CsTl3TiO4 in P1; HSEsol; atomic volume: 22.7 Å3/atom
K3AlSb2 in Ibam; PBE; atomic volume: 38.8 Å3/atom